Computed values

Calculations on tetragonal Ta₄Mn (I4/m) with vdW-DF-cx yield a density of states within about 0.2 eV of the Fermi energy of 0.835 states/eV per atom.
Calculations on tetragonal ZrCdAg₂ (I-4m2) with r²SCAN+SOC yield a density of states within about 0.2 eV of the Fermi energy of 0.403 states/eV per atom and an average band velocity magnitude at EF of 5.034 10⁵ m/s.
With WC, we obtain for TaRhAgCu (F-43m) a density of states within about 0.2 eV of the Fermi energy of 0.959 states/eV per atom and an average band velocity magnitude at EF of 2.654 10⁵ m/s.
Calculations on tetragonal YCo₂P₂ (I4/mmm) (ε_biax = -1.6% in the (100) plane) with HSE06 yield a density of states within about 0.2 eV of the Fermi energy of 0.206 states/eV per atom, a spin polarisation in the vicinity of the Fermi level of 12.33 %, a largest atomic spin magnetic moment of 1.025 μB, a strain energy Es of 8.477 meV atom⁻¹ and a mean in-plane stress (negative in compression) of -6.406 GPa.
Calculations on MgY3O (Pmmm) with rVV10 yield a density of states within about 0.2 eV of the Fermi energy of 0.830 states/eV per atom.
Calculations on tetragonal In (indium metal) (I4/mmm) with rSCAN yield a density of states within about 0.2 eV of the Fermi energy of 0.446 states/eV per atom and an average band velocity magnitude at EF of 15.43 10⁵ m/s.
With BEEF-vdW, we obtain for TaMoSe2Te2 (P3m1) (-1.6% biaxial strain in the (0001) plane) a density of states within about 0.2 eV of the Fermi energy of 0.521 states/eV per atom, a strain energy Es of 6.929 meV atom⁻¹ and a mean in-plane stress (negative in compression) of -2.626 GPa.
With GGA-PBEsol, we obtain for cubic TiHfZn₄ (F-43m) a density of states within about 0.2 eV of the Fermi energy of 0.720 states/eV per atom, a spin polarisation in the vicinity of the Fermi level of -26.43 % and a largest atomic spin magnetic moment of 1.102 μB.
Calculations on Ge2C (I-4m2) with r²SCAN yield a density of states within about 0.2 eV of the Fermi energy of 0.027 states/eV per atom.
With HSE06, we obtain for W8NbMo (P-1) (-4.5% biaxial strain in the (001) plane, other dimensions held) (remark: doubtful) a density of states within about 0.2 eV of the Fermi energy of 0.344 states/eV per atom.
With SOGGA, we obtain for tetragonal Ta₃B₂ (P4/mbm) a density of states within about 0.2 eV of the Fermi energy of 0.261 states/eV per atom.
With r²SCAN, we obtain for hexagonal Nb₄SnC₂P (P-6m2) a density of states within about 0.2 eV of the Fermi energy of 0.416 states/eV per atom.